Computed values

OH on the Ti-ended clean TiN(111) slab, coverage 1.08 per nm², intact by r2SCAN+rVV10 (remark: the slab's magnetism is unchecked; the slab's magnetism is probably much exaggerated; at best metastable, as a reacted form is lower in r2SCAN+rVV10) -> net Bader charge of the adsorbate -0.78 e, work function change upon adsorption -0.41 eV, magnitude of the net Hirshfeld spin moment on the adsorbate 0.06 μB
CH₂C/Cu(111) by rev-vdW-DF2 -> net Bader charge of the adsorbate -0.45 e, work function shift on adsorption at 1 adsorbate per 0.9 nm² -0.36 eV, maximum harmonic vibrational wavenumber of the adsorbate 3059 cm⁻¹
CCHCCHO/Ru(101̄1) by rev-vdW-DF2 -> net Bader charge of the adsorbate -1.12 e, work function shift on adsorption at 1 adsorbate per 0.93 nm² -0.43 eV, maximum harmonic vibrational wavenumber of the adsorbate 3001 cm⁻¹
Ni(CH₂CHCH₂)(CH₂CHCH)* on the Ni-terminated δ-Ni₂Si(100) surface (axes b < a < c) by rev-vdW-DF2 -> net Bader charge of the adsorbate -0.89 e, work function shift on adsorption at 1 adsorbate per 1.05 nm² -0.67 eV, maximum harmonic vibrational wavenumber of the adsorbate 3067 cm⁻¹
Si₂Cl₆ on the 2×1 reconstructed Si(100) surface terminated by one F per dimer atom, coverage 0.85 per nm², intact by r2SCAN+rVV10 -> net Bader charge of the adsorbate 0.06 e, adsorption-induced vacuum level shift -0.12 eV
SiHCl₃ adsorbed on hydroxylated anatase TiO₂(001) with 4.7 × 10¹⁴ terminal OH per cm², coverage 0.78 per nm², intact by r2SCAN+rVV10 (remark: distant slab atoms move, so it may depend on the cell's size; the real surface's reconstruction is left out) -> net Bader charge of the adsorbate 0.15 e, adsorption-induced vacuum level shift 0.09 eV
CH₃CH(C)CH₃ on the Al/Ni-terminated (110) surface of NiAl by rev-vdW-DF2 -> net Bader charge of the adsorbate -1.31 e, work function shift on adsorption at 1 adsorbate per 0.94 nm² -0.43 eV, maximum harmonic vibrational wavenumber of the adsorbate 2998 cm⁻¹
SiMe4 adsorbed on amorphous InGaZnO4 with 6.9 OH per nm², coverage 0.86 per nm², intact by r2SCAN+rVV10 (remark: one small patch, and a learned potential made the glass; the surface is metastable, as it has a lower form) -> net Bader charge of the adsorbate 0.02 e, adsorption-induced vacuum level shift -0.21 eV
C2H6 adsorbed on AlN(0001), with NH2 on three in four of the top Al atoms and NH3 on the rest, coverage 1.00 per nm², intact by r2SCAN+rVV10 (remark: the slab has an unscreened polarization field) -> net Bader charge of the adsorbate -0.01 e, adsorption-induced vacuum level shift -0.01 eV
Al(CH3CH(CH2)CH3)(N(CH3)2) adsorbed on Al-terminated γ-TiAl(110) by rev-vdW-DF2 -> net Bader charge of the adsorbate -0.50 e, work function shift on adsorption at 1 adsorbate per 1.37 nm² -0.40 eV, maximum harmonic vibrational wavenumber of the adsorbate 2996 cm⁻¹
SiMeCl3 adsorbed on Ir(111), with a quarter layer of O in fcc hollows (2×2), coverage 0.98 per nm², intact by r2SCAN+rVV10 (remark: at best metastable, as a reacted form is lower in r2SCAN+rVV10) -> net Bader charge of the adsorbate 0.09 e, work function change upon adsorption -0.65 eV
TaNI₄ adsorbed on the N termination of epsilon-TaN(101̄1) by rev-vdW-DF2 -> net Bader charge of the adsorbate -1.40 e, work function shift on adsorption at 1 adsorbate per 1.12 nm² 0.86 eV, maximum harmonic vibrational wavenumber of the adsorbate 733 cm⁻¹